## Ba2IrAgC in P4/mmm, tetragonal, neutral iridium vacancy, supercell size: 30 atoms
r2SCAN meta-GGA results
mean outward relaxation of the nearest neighbours around the defect: 0.430 Å
max. displacement of host atoms: 0.598 Å

## Ti4VAl2C3 in R-3m, rhombohedral, chlorine dopant on a carbon site (next to 3 Ti and 3 V), 1-in-12 replacement
v2-sregTM results
N(E) within ~0.4 eV of E_F: 0.449 states/eV per atom

## SnGeTeS3 in P1, triclinic
r2SCAN meta-GGA results
formation enthalpy: -0.33 eV atom⁻¹

## V4C2Si in Cmcm, orthorhombic, antimony dopant on a silicon site, 1-in-6 replacement
MACE-MPA-0 (machine-learned potential) results
ΔE_sub: 1.49 eV

## pyrite-type GeN2 in Pa-3, Ta substituting for Ge, 1 in 8
r2SCAN meta-GGA results
cell spin magnetic moment: 1 Bohr magnetons

## In2Al2AsSb3 in Pm, monoclinic
r2SCAN meta-GGA results
lattice constant a: 7.209 Å
cell length b: 4.389 Å
unit-cell parameter c: 7.655 Å

## ordered Hf0.6Ti0.4C in Immm, orthorhombic
MACE-MPA-0 (machine-learned potential) results
G_VRH: 188.3 GPa
polycrystalline Young's modulus (Hill): 452.5 GPa
VRH Poisson's ratio: 0.201
longitudinal sound velocity v_l (polycrystalline): 7.175 km s⁻¹
transverse wave speed c_T in a polycrystalline solid: 4.387 km s⁻¹
Debye characteristic temperature from elastic data: 634.7 K

## Ca2Zn3In in Cm, monoclinic
GGA-PBEsol results
incompressibility: 50 GPa

## ordered Si0.625Ge0.375N2 in P-1, triclinic
r2SCAN meta-GGA results
hole effective mass m_h* harmonically averaged over directions: 0.710 m_e
mixing enthalpy with respect to Pa-3 SiN2 and Pa-3 GeN2: 16.37 meV/atom

## SnGe5 in P21/m
SevenNet-0 (machine-learned potential) results
volume: 25.8 Å³ per atom

## Hf4Nb2Al3C3 in C2/c, Zn substituting for Al (site 2 of 2), 1 in 6
GGA-PBEsol results
N(E) within ~0.4 eV of E_F: 0.373 states/eV per atom

## Rh2ZnGe in Fm-3m, cubic, (110)-oriented surface, slab thickness = 8.4 Å
optB88-vdW results
N(E) within ~0.2 eV of E_F: 0.511 states/eV per atom

## MgYSc2O in P4/mmm, tetragonal, neutral native scandium interstitial, supercell size: 30 atoms
DFT-LDA results
N(E) within ~0.4 eV of E_F: 0.835 states/eV per atom

## FeCo3Ga2 in P4/mmm, tetragonal, (101)-oriented surface, slab thickness = 10.8 Å
r2SCAN meta-GGA results
remark: doubtful
total magnetic moment per atom: 1.16 μB per atom

## NaIrS2 in R-3m, Sb substituting for S, 1 in 26
DFT-LDA results
theoretical largest energy gap near the Fermi level: 0.808 eV
theoretical E_gap (HOMO-LUMO): 0.000 eV

## Sr2ZnPAs in Cmc21, orthorhombic, (110)-oriented surface, slab thickness = 8.2 Å
HSE06 hybrid DFT results
theoretical band gap: 1.61 eV

## MnSbTe, atomically thin sheet
GGA-PBEsol results
lattice constant a: 3.366 Å
height difference Δz between the highest and lowest atoms: 3.621 Å

## keutschite (AgCu2AsS4), neutral hydrogen interstitial, supercell size: 40 atoms
r2SCAN meta-GGA results
theoretical largest energy gap near the Fermi level: 0.460 eV
theoretical E_gap (HOMO-LUMO): 0.000 eV

## Cs2PbCl2IBr in Fmm2, orthorhombic
HSE06 hybrid DFT results
theoretical band gap: 3.31 eV

## ordered ZnSe0.25Te0.75 in P3m1, trigonal, aluminum dopant on a zinc site (site 2 of 4), x_Al = 2.78%
HSE06 hybrid DFT results
theoretical largest energy gap near the Fermi level: 1.384 eV
theoretical E_gap (HOMO-LUMO): 0.000 eV

## CdZn6Se7 in R3m, neutral O interstitial, 42-atom cell, from the pure elements
r²SCAN+D3(BJ)-ATM results
remark: doubtful: it includes the strain energy of another functional's geometry
formation enthalpy: 0.03 eV

## Ga4AlAs5 in Imm2
r2SCAN meta-GGA results
hole effective mass m_h* harmonically averaged over directions: 0.150 m_e

## TlSe-type In0.5Ga0.5Te in I4/mcm, tetragonal, sulfur dopant on a tellurium site, x_S = 6.25%
N12 results
theoretical E_gap (HOMO-LUMO): 0.000 eV

## CuGe2As3 in Cm, monoclinic, selenium dopant on an arsenic site (next to 2 Cu and 2 Ge), 1-in-15 replacement
HSE06 hybrid DFT results
N(E) within ~0.4 eV of E_F: 0.144 states/eV per atom